| Crystal | Space group | Method | Result |
|---|---|---|---|
| MnFe2Sn3 | Cmmm | r²SCAN, with independent particles | imaginary refractive index k of the film at 248 nm 2.42; refractive index n of the film at 248 nm 2.36 |
| AgCuSnTe3 | P21/m | r²SCAN+rVV10 | formation energy from the elements -0.1 eV atom⁻¹ |